First-principles data

Li$_3$Ba$_3$SbBi$_2$ (P$\bar{6}$2m); WC; calculated band gap: 0.61 eV
Sc$_4$CN (P2/m), V$_{C}^{×}$ defect, 24-atom supercell, referenced to the pure elements; HSE06 (remark: doubtful: it includes the strain energy of another functional's geometry); formation energy: 2.30 eV
CoV$_8$ (I4/mmm); HSE06; density of states within about 0.2 eV of the Fermi level: 0.730 states/eV per atom
ordered Hf$_{0.5}$Ti$_{2.5}$N$_2$ (P$\bar{1}$), V$_{Ti}^{×}$ defect (site 3 of 3), 30-atom supercell, referenced to the pure elements; PBEsol; formation energy: 3.64 eV
In$_4$Eu (C2/m), (100) facet, thickness t = 11.1 Å; r2SCAN; density of states within about 0.2 eV of the Fermi level: 0.439 states/eV per atom; spin polarisation near the Fermi level: 11.76 %; largest spin moment on one atom: 6.948 μB
Pd3InSn2 (Cmcm); PET-OMAD-S (machine-learned potential); formation energy: -0.51 eV per atom
GaInScN$_3$ (C2); r2SCAN; lattice constant a: 5.466 Å; lattice constant b: 9.595 Å; lattice constant c: 5.413 Å
TiTaSi (P31m); r2SCAN+SOC; density of states within about 0.4 eV of the Fermi level: 0.750 states/eV per atom
Rb$_2$TeO$_2$F$_4$ (I4/m); r2SCAN; lattice constant a: 5.922 Å; lattice constant c: 9.836 Å
SnZnAg$_2$S$_3$Te (P1), P$_{S}$ defect (site 2 of 2), 1 of 15 replaced; r2SCAN; lattice constant a: 5.650 Å; lattice constant b: 5.653 Å; lattice constant c: 7.340 Å; mean distance from the doped site to its 4 nearest neighbours: 2.405 Å; change in volume per atom: -0.204 %
ditantalum silicide (I4/mcm); r2SCAN+D3(BJ); density of states within about 0.4 eV of the Fermi level: 0.538 states/eV per atom
aluminium niobate (C2/c), V$_{Nb}^{×}$ defect, 24-atom supercell, referenced to the pure elements; PBEsol; formation energy: 16.14 eV